According to MACE-MPA-0 (machine-learned potential), Cu2SnP2 in P-3m1 has an atomic volume of 17.3 Å³/atom. At the r2SCAN level, a neutral selenium-site vacancy (VSe) in orthorhombic Cu2ZnSnSe2Te2 in Fmm2 (cell size N_atoms = 32) shows a DOS near E_F (about ±0.4 eV) of 0.137 states/eV per atom. According to evGW0@r2SCAN, tetragonal MgPbP2 in I-42d has a computed bandgap energy of 1.18 eV. At the r2SCAN level, neutral antisite indium on the antimony sublattice (InSb) (site 4 of 6) in trigonal In2GaSb3 in P3m1 (cell size N_atoms = 36) shows an average outward displacement of the defect's nearest neighbors of -0.028 angstrom and a max. displacement of host atoms of 0.077 angstrom. According to HSE06, a (110) slab of Na2LiCoH6 (thickness ~7 Å, F replacing the outermost H atoms) has an ionization energy of 7.35 eV. At the r2SCAN level, Be substituting for Al in WAlO4 in C2/m (1 in 6) (remark: doubtful) shows a substitutional energy of 3.10 eV. According to optB88-vdW, substitutional indium on the silicon site (InSi) in tetragonal NbCoSi in P4/nmm (1/8 substitution) has a DOS near E_F (about ±0.4 eV) of 0.549 states/eV per atom. According to PBEsol, substitutional gold on the niobium site (AuNb) in cubic Nb3In in Pm-3n (1/24 substitution) has a DOS near E_F (about ±0.4 eV) of 1.091 states/eV per atom. According to r2SCAN, substitutional gold on the platinum site (AuPt) in rhombohedral MnPt2Sn4 in R-3m (1/8 substitution) has a DOS near E_F (about ±0.4 eV) of 0.341 states/eV per atom, a spin polarisation of the electronic states near the Fermi level of 2.14 %, a total spin magnetic moment of the cell of 15.73 μ_B and a largest local magnetic moment (spin contribution) of 4.077 μ_B. According to HSE06, Ag substituting for Cu in TiNb3Co7Cu in R3m (1 in 4) has a DOS near E_F (about ±0.4 eV) of 0.633 states/eV per atom. At the HSE06 level, a neutral oxygen-site vacancy (VO) (site 4 of 4) in monoclinic MgO8Cl2 in P21/c (cell size N_atoms = 44) shows a computed widest gap in the density of states around E_F of 6.892 eV and a computed HOMO-LUMO gap of 6.892 eV. According to HSE06, substitutional arsenic on the germanium site (AsGe) in trigonal GaGeSb in P-3m1 (1/8 substitution) has a substitutional energy of 0.48 eV. According to PBEsol, the (1 0 0) facet of tetragonal praseodymium oxytelluride in I4/mmm (7.9 Å slab) has a DOS near E_F (about ±0.2 eV) of 2.586 states/eV per atom, a spin polarisation of the electronic states near the Fermi level of 100 % and a largest local magnetic moment (spin contribution) of 1.844 μ_B. According to r2SCAN+D3(BJ), triclinic Pd2Cd in P-1 has an atomic volume of 15.9 Å³/atom. According to MACE-MPA-0 (machine-learned potential), Cs2TaBrCl3I2 in Fmm2 has an atomic volume of 40.9 Å³/atom. According to r2SCAN, FePtNi6 in P-6m2 has a DOS near E_F (about ±0.4 eV) of 1.021 states/eV per atom, a spin polarisation of the electronic states near the Fermi level of -69.92 % and a largest local magnetic moment (spin contribution) of 3.192 μ_B. According to PBEsol, orthorhombic Mg3CrN4 in Pmn21 has an E_f of -0.79 eV/atom. According to SCAN, Rh3NiAl4 in P4/mmm has a reflectivity R(λ = 589 nm) of 47.71 %, a n(589 nm) of 2.599, an imaginary part of the refractive index at 589 nm of 2.632, a n(193 nm) of 2.406 and an imaginary part of the refractive index at 193 nm of 1.677. At the vdW-DF2 level, substitutional boron on the carbon site (BC) in trigonal K2PtC6N6 in P-31m (1/18 substitution) shows a total spin magnetic moment of the cell of 1 μ_B and a largest local magnetic moment (spin contribution) of 0.497 μ_B. At the PBEsol level, monoclinic Zn3Si2GeP6 in C2 shows an atomic volume of 19.0 Å³/atom. At the PBEsol level, Gd substituting for La in BaLaO in P4/nmm (1 in 8) shows a DOS near E_F (about ±0.4 eV) of 1.219 states/eV per atom, a spin polarisation of the electronic states near the Fermi level of -1.13 %, a total spin magnetic moment of the cell of 13.32 μ_B and a largest local magnetic moment (spin contribution) of 6.738 μ_B. At the HSE06 level, neutral antisite antimony on the aluminum sublattice (SbAl) (next to 4 As) in orthorhombic Al6As5Sb in C222 (24-atom host supercell, chemical potentials taken from the elemental phases) (remark: doubtful: it includes the strain energy of another functional's geometry) shows an E_f of 3.02 eV. At the HSE06 level, monoclinic Ag3Hg2In3Te4Se4 in P2 shows an atomic volume of 31.4 Å³/atom. According to TASK, the (001) surface of Sn2GeSi in P21/m (14.0 Å film, hydrogen-capped) has a conduction band minimum below the vacuum level of 3.67 eV. At the rVV10 level, SnS in Amm2 shows a DOS near E_F (about ±0.4 eV) of 0.062 states/eV per atom. According to BEEF-vdW, Ge substituting for Al (next to 6 Al, 2 Pt and 6 Rh) in Rh5PtAl6 in C2/m (1 in 18) has a DOS near E_F (about ±0.4 eV) of 0.341 states/eV per atom. According to r2SCAN, AlB2-type hafnium diboride has a DOS near E_F (about ±0.2 eV) of 0.100 states/eV per atom. According to r2SCAN, neutral antisite copper on the tungsten sublattice (CuW) in tetragonal WPtCu in P4/nmm (cell size N_atoms = 54) has a DOS near E_F (about ±0.4 eV) of 0.423 states/eV per atom. At the PBEsol level, cubic V3W5 in Im-3m shows a computed bandgap energy of 0.00 eV. According to PBEsol, the (10-10) facet of hexagonal Sc2FeCo3 in P63/mmc (8.4 Å slab) has a vacuum work function of 3.44 eV. According to MS0, gamma-germanium selenide in P63mc has a computed HOMO-LUMO gap of 0.132 eV. At the HISS+SOC level, the (11-20) surface of InSnSb in P3m1 (10.7 Å film) shows a vacuum work function of 4.23 eV.